First-principles data

PBE predicts that Ruddlesden-Popper Sr2SnO4 (space group I4/mmm) (+2.4% biaxial strain in the (100) plane) has a V/N of 16.2 Å3/atom.